1. Cu₃Ag₂Al₈ [Cmmm]: DFT (r2SCAN) ε_2^inter(0.5 eV) 42, ε_2^inter(0.75 eV) 20, ε_2^inter(1 eV) 15, ε_2^inter(1.25 eV) 10, ε_2^inter(1.5 eV) 10, ε_2^inter(2 eV) 25